Crystal & System & Functional & Remark & Result \\
\hline
solid Sc(acac)3 & molecular crystal, space group Pbca, 8 formula units per primitive cell, hypothetical packing copied from the V analogue & rev-vdW-DF2 & this method missed its lab check on differences between like compounds & vibrational zero-point energy of the vapour relative to the solid -6.4 kJ mol⁻¹ \\
[NbO(C$_{2}$H$_{4}$NO$_{2}$)(OH)$_{3}$]⁻ in aqueous solution & distorted octahedral, singlet, ligand bound by 1 amine N and 1 carboxyl O; ligand, in any protonation state: glycinate & ωB97M-V/SMD//B3LYP-D4 with no outer waters & - & Wiberg bond order of the Nb–O(carboxyl) bond 0.29; Wiberg bond order of the Nb–N(amine) bond 0.32; niobium–oxo Wiberg bond order (WBO) 1.77; minimum niobium–hydroxide Wiberg bond index 0.69; maximum Nb–OH Wiberg bond index 0.79 \\
thiophene adsorbed on β-Si3N4(0001) with 6.0 F and 6.0 NH per nm² & coverage 0.67 per nm², intact & RPBE-D3//r2SCAN+rVV10 & not checked against measurements & E$_{slab}$+ads − E$_{slab}$ − E$_{ads}$,free -0.44 eV \\
Cu (111), bare & reaction [C4H9S]* + Hf(OiPr)4 → OiPr* + [C4H9S]Hf(OiPr)3 (Hf(OiPr)4 = tetraisopropoxohafnium) at a full inhibitor layer of butanethiol (bound by BuSH → C4H9S* + ½ H2; 6.1 per nm²), less one molecule per cell,, supercell area of 1.48 nm² & optB88-vdW//r2SCAN+rVV10 & not checked against measurements; a surface atom is drawn up, over an unknown barrier; the separated products may be too high & reaction energy from the separated reactants to the separated products 1.85 eV \\